DFT results

At the HSE06 on r2SCAN geometries level, a Ga atom (bonded to 5 O; to 4 O without the defect; 2.34 Å from the defect) at an O vacancy (charge +2; the missing O was bonded to 2 Ga and 1 Zn; nearest metals Ga at 2.3 Å, Ga at 2.5 Å, Ga at 2.6 Å, Zn at 3.1 Å and Ga at 3.4 Å) in amorphous Ga-Zn-O with Ga:Zn = 2:1 (remark: such values missed their lab check; a learned potential made the glass) shows a quadrupole coupling C_Q of ⁷¹Ga of -25.4 MHz.

According to HSE06 on r2SCAN geometries, a Ga atom (bonded to 6 O; 3.55 Å from the defect) at interstitial H (charge +1; as a hydroxyl; nearest metals Ga at 2.5 Å, Ga at 2.6 Å, Ga at 3.1 Å, Ga at 3.4 Å and Ga at 3.5 Å) in amorphous Ga-Zn-O with Ga:Zn = 5:1 (remark: such values missed their lab check; a learned potential made the glass; the sign means little, as η is near 1) has a quadrupole coupling C_Q of ⁷¹Ga of 6.8 MHz.

According to DFT-r2SCAN, a Ga atom (bonded to 4 O at 1.80 to 1.87 Å) in a-InGaZnO (In:Ga:Zn = 1:4:1) (pristine, quenched model 7) (remark: such values missed their lab check; a learned potential made the glass) has a quadrupole coupling C_Q of ⁷¹Ga of -18.2 MHz and a field-gradient asymmetry η of 0.27.

According to LAK on r2SCAN geometries, a Ga atom (bonded to 5 O; 2.46 Å from the defect) at interstitial H (charge -1; as H on metal; nearest metals Ga at 1.7 Å, In at 2.1 Å, Ga at 2.5 Å, Ga at 3.1 Å and Ga at 3.4 Å) in amorphous In-Ga-O with In:Ga = 1:2 (remark: such values missed their lab check; a learned potential made the glass; usually not the lowest form at this charge) has a quadrupole coupling C_Q of ⁷¹Ga of 22.7 MHz.

At the HSE06 on r2SCAN geometries level, a Ga atom (bonded to 5 O at 1.90 to 1.93 Å) in amorphous In-Ga-O with In:Ga = 1:5 (pristine, quenched model 4) (remark: such values missed their lab check; a learned potential made the glass) shows a quadrupole coupling C_Q of ⁷¹Ga of 20.8 MHz.

According to LAK on r2SCAN geometries, a Ga atom (bonded to 4 O; 3.96 Å from the defect) at an O vacancy (charge +2; the missing O was bonded to 3 Ga; nearest metals Ga at 1.7 Å, Ga at 2.1 Å, Ga at 2.8 Å, Ga at 3.1 Å and Ga at 3.6 Å) in a-Ga₂O₃ (remark: such values missed their lab check; a learned potential made the glass; includes a lasting rearrangement of the glass) has a quadrupole coupling C_Q of ⁷¹Ga of 15.6 MHz.

At the DFT-r2SCAN level, a Ga atom (neighbours O at 1.80, 1.85, 1.85 and 1.86 Å; nearest metal In at 2.98 Å; 3.42 Å from the defect) at an O vacancy (charge +2; the missing O was bonded to 2 Ga and 1 Zn; nearest metals Ga at 1.7 Å, Ga at 2.3 Å, Zn at 2.5 Å, Ga at 3.4 Å and Zn at 3.7 Å) in amorphous In-Ga-Zn oxide (In:Ga:Zn = 2:3:1) (remark: such values missed their lab check; a learned potential made the glass; includes a lasting rearrangement of the glass) shows a quadrupole coupling C_Q of ⁷¹Ga of -13.1 MHz and a field-gradient asymmetry η of 0.43.